{"compound": "SnS2", "system": "sheet", "method": "GGA-PBE", "electron affinity χ [eV]": 5.06}
{"compound": "AuTlI₄", "space_group": "P2₁/c", "system": "sheet, 2L", "method": "DFT-LDA", "electron affinity χ [eV]": 5.75}
{"compound": "(010)-oriented Pb₆S₅Se surface", "space_group": "C2/m", "system": "18.9 Å thick film", "method": "RPBE", "electron affinity χ [eV]": 3.84}
{"compound": "(112̄0)-oriented Mg₃SSe₂ surface", "space_group": "P3m1", "system": "6.2 Å thick film", "method": "DFT-LDA", "electron affinity χ [eV]": 3.55}